Calculated properties

An O atom (bonded to 2 In and 1 Ga; 3.12 Å from the defect) at an O vacancy holding one H (charge +1; as H on metal; the missing O was bonded to 2 In and 1 Ga; nearest metals Ga at 1.8 Å, In at 2.3 Å, In at 2.7 Å, Zn at 3.2 Å and In at 3.5 Å) in amorphous InGaZnO4 of low density (4.75 g/cm³) was studied in r2SCAN (remark: such values missed their lab check; a learned potential made the glass), where its nuclear quadrupole coupling constant C_Q of ¹⁷O equals 5.41 MHz and its asymmetry ηQ of the quadrupole coupling tensor equals 0.47.